First-principles data

HfTaNbSi$_3$ (I4mm) was studied in rVV10, where its theoretical bandgap energy equals 0.00 eV.
Within MACE-MPA-0 (machine-learned potential), CrTaO$_2$S$_2$ (Cmmm) is found to have an average volume per atom of 15.4 Å³/atom.
Within PET-OMat-S (machine-learned potential), Zn$_3$InAlO$_6$ (R3m) (-2.4% uniaxial strain along [1-100]) is found to have an average volume per atom of 11.8 Å³/atom.
Fe$_3$Ag$_3$Se$_4$ (Cm) was studied in PBE (remark: doubtful: it includes the strain energy of another functional's geometry), where its enthalpy of formation equals 0.06 eV atom⁻¹.